Within LDA, Ra2PdO3 (100) (Immm) (7.9 Å film) is found to have a DOS within ~0.2 eV of E_F of 0.255 states/eV per atom.
Within HSE06, Mo4Cr5 (110) (I4/mmm) (6.3 Å film) is found to have a DOS within ~0.2 eV of E_F of 0.780 states/eV per atom.
Within MACE-MPA-0 (machine-learned potential), FePtCu2 (P4mm) is found to have a ΔH_f of -0.06 eV/atom.
The (110) surface of ScAuAg (I4mm) (9.9 Å film) was studied in r2SCAN+SOC, where its workfunction equals 4.12 eV.
YNiCuSi2 (100) (I-4m2) (9.8 Å film) was studied in LDA (remark: doubtful: it includes the strain energy of another functional's geometry), where its surface energy per unit area equals 2.09 J m⁻².
A neutral Ca vacancy in Na3Ca2BiO6 (Fddd) (24-atom cell, from the pure elements) was studied in HSE06 (remark: doubtful: it includes the strain energy of another functional's geometry), where its E_form equals 10.08 eV.
Within PBEsol, Ti4WRu3 (110) (P4/mmm) (10.8 Å film) is found to have a surface energy per unit area of 2.87 J m⁻².
Within r2SCAN, Ba3IrO6 (C2/m) (remark: not the ground state) is found to have a volume of 16.8 Å³ per atom.
ZrPt6Ag (P4/mmm) was studied in PBEsol, where its volume equals 15.6 Å³ per atom.
Within r2SCAN+SOC, a neutral Ge vacancy (V_Ge) (site 3 of 4) in Ge2Si3C2 (Cm) (42-atom cell, from the pure elements) (remark: doubtful: it includes the strain energy of another functional's geometry) is found to have an E_form of 4.13 eV.
Within r2SCAN, MgTi2Ga2 (101) (P4/mbm) (9.2 Å film) is found to have a DOS within ~0.2 eV of E_F of 0.710 states/eV per atom.
Within r2SCAN, a neutral Sc vacancy (V_Sc) in ScHfPtPd (F-43m) (32-atom cell, from the pure elements) is found to have an E_form of 2.01 eV.
Fe substituting for V in Hf2TiV2S10 (P-3m1) (1 in 6) was studied in PBEsol+DMFT, where its max. long-lived d moment (PM state) equals 1.890 Bohr magnetons and its highest instantaneous on-site magnetic moment of the d electrons equals 2.333 Bohr magnetons.
Within HSE06+D3(BJ), TaWS3Se (Pm) is found to have a DOS within ~0.2 eV of E_F of 0.277 states/eV per atom.
Re substituting for Se in beta-InSe (25% Re) was studied in rVV10, where its computed occupied-unoccupied gap equals 0.000 eV.
An As-for-Zn substitution (As_Zn) in ilmenite-type zinc metatitanate (R-3) (1 in 8) was studied in MACE-MPA-0+D3(BJ) (machine-learned potential), where its substitution energy equals 1.83 eV.
Hf2VSe3Te3 (Cm) was studied in rVV10, where its DOS within ~0.2 eV of E_F equals 0.477 states/eV per atom, its spin polarization ratio near the Fermi energy equals 63.89 % and its maximum local spin moment equals 1.518 Bohr magnetons.
Within PBEsol, MgNbOsGa (110) (F-43m) (15.5 Å film) is found to have a surface energy per unit area of 2.03 J m⁻².
Within HSE06, Sr3Au2Ga4 (010) (C2/m) (4.5 Å film) (remark: doubtful: it includes the strain energy of another functional's geometry) is found to have a surface energy per unit area of 0.78 J m⁻².
SrCF (C2/m) was studied in SevenNet-0 (machine-learned potential), where its ΔH_f equals -1.97 eV/atom.
A thin (110)-oriented layer of Cu4Al (about 12 Å thick ({210} on the underlying cubic axes)) was studied in r2SCAN, where its workfunction equals 4.28 eV.
N substituting for O (next to 2 Ca and 2 Sn) in Ca3Sn2O7 (Cmc21) (1 in 14) was studied in HSE06, where its substitution energy equals 5.14 eV.
MoFe4 (110) (I4/m) (13.5 Å film) was studied in PBEsol, where its surface energy per unit area equals 3.21 J m⁻².
A neutral Sb vacancy (V_Sb) in AuSb (Fm-3m) (32-atom cell, Sb-rich) was studied in PET-MAD-S 1.6 (machine-learned potential), where its E_form equals 0.72 eV.
ZrAlMoN3 (I4mm) was studied in PBEsol, where its DOS within ~0.2 eV of E_F equals 0.416 states/eV per atom.
Within r2SCAN, a neutral Au vacancy (V_Au) in Ba3Au2Zn2P4 (P-3m1) (33-atom cell) is found to have an average displacement of first-nearest-neighbor atoms away from the defect site of 0.030 Å and a maximum host-atom displacement Δr_max of 0.155 Å.
Within BLYP, Sc2IrNiPt2 (C2/m) (remark: doubtful: it includes the strain energy of another functional's geometry) is found to have a ΔH_f of -0.86 eV/atom.
Within PBEsol, NbRuCu (110) (I4mm) (4.6 Å film) is found to have a computed VBM–CBM gap of 0.00 eV.
Within mBEEF, a Sb-for-P substitution (Sb_P) in β′-lithium nickel phosphate (1 in 6) is found to have a net spin magnetisation per cell of 12 Bohr magnetons and a maximum local spin moment of 1.721 Bohr magnetons.
Within PET-MAD-S 1.6 (machine-learned potential), a Mg-for-Ag substitution (Mg_Ag) in AgGa6Sn (P4/mmm) (1 in 4) is found to have a substitution energy of -0.34 eV.
Within r2SCAN, SrV2O6 (strontium metavanadate) (C2/c) is found to have a minimum interatomic distance of 1.644 Å.
Within optPBE-vdW, an Ir-for-Ga substitution (Ir_Ga) in MAX-phase Ti2GaC (1 in 8) (remark: doubtful: it includes the strain energy of another functional's geometry) is found to have a substitution energy of 0.76 eV.